bare W(110) versus amorphous Si3N4 with 4.3 NH2 and 4.3 NH per nm², initial uptake of SiH3(NSi2H6) with no inhibitor, precursor at 10 Pa | transition-state theory on optB88-vdW//r²SCAN+rVV10 (no better than guessing on published processes) (remark: r2SCAN+rVV10 missed its lab check on sticking probabilities; first steps on ideal surfaces, not a film's selectivity; one patch of a glass that a learned potential made; the slab has a lower form; this approach missed its lab check on selectivity; uptake on Si3N4 may be too low; uptake on W(110) may be too high) | orders of magnitude by which uptake on W(110) is faster than on Si<sub>3</sub>N<sub>4</sub> at 150 °C 8.4 | orders of magnitude by which uptake on W(110) is faster than on Si<sub>3</sub>N<sub>4</sub> at 250 °C 7.8 | orders of magnitude by which uptake on W(110) is faster than on Si<sub>3</sub>N<sub>4</sub> at 350 °C 7.4
ZnEt2 adsorbed on fluorinated wurtzite ZnO(10-10), with 11.9 F per nm², adsorbed as the whole molecule, 0.50 per square nanometre | rev-vdW-DF2//r²SCAN+rVV10 (remark: not checked against measurements; the surface is metastable, as it has a lower form; a bond of the surface opens) | adsorption energy (negative if bound) -0.89 eV
the reaction Cu(acac)2* → Cu(acac)* + acac* on Al-terminated θ-CuAl2(001) precovered with 21.9 Cu per nm², 1.83 nm² cell, acac: acetylacetonate | harmonic transition-state theory on rev-vdW-DF2 (remark: this method missed its lab check on clean surfaces' barriers; the surface itself rearranges; the layer rearranges into a lower form than its reference; an adsorbed state may be short-lived; it may split as it lands; the barrier may be far too high, as the path may not begin at the reactant's lowest pose; counts from the reactant's rearranged layer; the layer is metastable; may be too fast, as any rise to the separated fragments isn't counted) | log10 of the forward rate constant in s⁻¹ at 200 °C 9.2 | log10 of the forward rate constant in s⁻¹ at 300 °C 10.0 | log10 of the forward rate constant in s⁻¹ at 400 °C 10.5
β-Si<sub>3</sub>N<sub>4</sub>, substitutional platinum impurity at the silicon site, net spin moment: 1 μB for charge +1, 0 μB for charge 0 | r2SCAN (remark: such values missed their lab check) | Franck–Condon relaxation energy in charge state +1 after a vertical transition from charge state 0 0.52 eV | Huang–Rhys factor for lattice relaxation after the charge-state change 0 → +1, evaluated in charge state +1 11 | effective mode energy in charge state +1, one-dimensional +1/0 configuration coordinate 34 meV | Franck–Condon relaxation energy in charge state 0 after a vertical transition from charge state +1 0.57 eV | Huang–Rhys factor for lattice relaxation after the charge-state change +1 → 0, evaluated in charge state 0 11 | effective mode energy in charge state 0, one-dimensional +1/0 configuration coordinate 37 meV
bare InP (110) surface, reaction PH2C(CH3)3(g) → PHC(CH3)3* + H* (dissociative adsorption; PHC(CH3)3 goes to the In atom and H to the P atom) at two bonded surface atoms (bare In and bare P), slab area 1.47 nm² per cell | r²SCAN+rVV10 | TS bond length of the new P-In bond 2.56 Å | TS bond length of the new H-P bond 1.66 Å | TS bond length of the scissile P-H bond 1.82 Å | imaginary wavenumber of the transition state (lower limit) 752 1/cm
IrBr<sub>3</sub> + Cl⁺ + 2e⁻ channel in the electron ionization of gas-phase IrClBr<sub>3</sub> | PBE0-D3(BJ)//ωB97X-D3(BJ) (remark: not checked against measurements; a ground state's spin is unsure) | thermochemical threshold E<sub>th</sub>(0 K) 15.30 eV
gas-phase reaction AlH2Et → AlH3 + C2H4 | r²SCAN-D4//PBE0-D3(BJ) (remark: not checked against measurements) | reaction enthalpy at 298 K 127.7 kJ mol⁻¹
2H-AlN, interstitial phosphorus, defects of charge -1 at 1 × 10²⁰ cm⁻³, no scattering by free electrons or holes | HSE06 (partly with r²SCAN force constants) + T-matrix and Boltzmann transport (remark: the same calculation in r2SCAN missed its lab check on dopants that give free carriers; the defect's scattering is probably a little low) | 300 K lattice thermal conductivity k<sub>⊥c</sub> 88.3 W/mK | lattice thermal conductivity along the c axis at 300 K 96.3 W/mK